First-principles data

Q: What does HSE06 hybrid DFT give for tetragonal NbPd14Al (space group P4/mmm, tetragonal)?
A: The electronic density of states near the Fermi level (within about 0.4 eV) is 0.613 states/eV per atom.

Q: What does DFT (PBEsol) give for the (100) surface of monoclinic CoNi2Si6 (space group C2/m, monoclinic) (t_film = 3.8 Å)?
A: The WF is 4.73 eV.

Q: What does rVV10 give for Cl substituting for Se in MnSe (space group P4/nmm) (1 in 16) (remark: doubtful: it relaxed to a cell whose proportions differ from the given one's by over 8%)?
A: The electronic density of states near the Fermi level (within about 0.4 eV) is 0.615 states/eV per atom, the net μ_spin per cell is 0.000 μB and the largest on-site spin moment is 3.689 μB.

Q: What does HSE12 give for tetragonal ZrPd6In (space group P4/mmm, tetragonal)?
A: The calculated electronic band gap is 0.00 eV.